| Formula | Functional | Remark | Rate per path of exchange with a surface atom (25 °C) [s⁻¹] | Rate per path of exchange with a surface atom (100 °C) [s⁻¹] | Rate per path of exchange with a surface atom (250 °C) [s⁻¹] | Rate per path of exchange with a surface atom (400 °C) [s⁻¹] |
|---|---|---|---|---|---|---|
| a single Co adatom on Cu(111) with In in a quarter of its top layer | transition-state theory on RPBE with r2SCAN+rVV10's prefactor | not checked against measurements; the added element's arrangement is assumed; the prefactor is assumed, and may be tenfold off | 10 | 2000 | 880000 | 2.5e+07 |